{"formula": "hydrolysis of the Si–Ge bond in the SiGe cluster model SiF₃-GeH₃ by H2O in aqueous solution", "case": "3 further explicit waters, in pure water, associative path", "xc": "r²SCAN-D4/SMD//B3LYP-D4", "remark": "this method missed its lab check; ωB97M-V's barriers for Ge and SiGe are far above those from measured etch rates", "Gibbs energy barrier at 25 °C (largest rise from the reactants or any minimum reached first) [kJ/mol]": 66.3, "log10 of the Eyring rate per bond in s⁻¹ (25 °C, in pure water)": 1.2}